With r2SCAN, from the optical spectrum, we obtain for Ca5La3Cu8O16 (P4/mmm) a free-carrier plasma frequency ω_p of 3.68 eV. Calculations on tetragonal Sc6CrS8 (#139) with r2SCAN+rVV10 (remark: the magnetic order is undecided) yield a maximum local moment m_max of 3.34 Bohr magnetons, a μ_0M_s of 0.16 T, a magnitude of the spin polarization at the Fermi level of 1 % and an energy of the lowest non-ferromagnetic order relative to the ferromagnetic state of -1 meV per magnetic atom. Calculations on half-Heusler ScAuSn (F-43m) with DFT (r2SCAN) yield a computed band gap of 0.2 eV. Calculations on tetragonal Ag2CuTaTe4 (#111) with DFT (r2SCAN) yield a V/N of 31 A^3/atom. Calculations on NiGaAlO4 (Imma) with Boltzmann equation in r2SCAN+U+rVV10 yield a relative contribution of phonon coherences to the lattice thermal conductivity at 300 K (BTE, r2SCAN+U) of 2.15 % and an average frequency-normalised phonon broadening at 300 K from r2SCAN+U Boltzmann transport calculations of 0.82 %. With r2SCAN with the gap of HSE06, with independent particles, we obtain for rhombohedral AlSi4C4N (#160) a largest principal refractive index in the long-wavelength limit of 2.43 and a single-oscillator energy E_0 of 8.5 eV. Calculations on Ca2InGa2Si3O12F (P21/m) with r2SCAN, without spin-orbit coupling, over all directions yield a m_e* of 0.46 m_e. With r2SCAN+rVV10, we obtain for tetragonal aluminum monoxycarbide (Al2CO) (#122) a formation enthalpy of -1.4 eV/atom.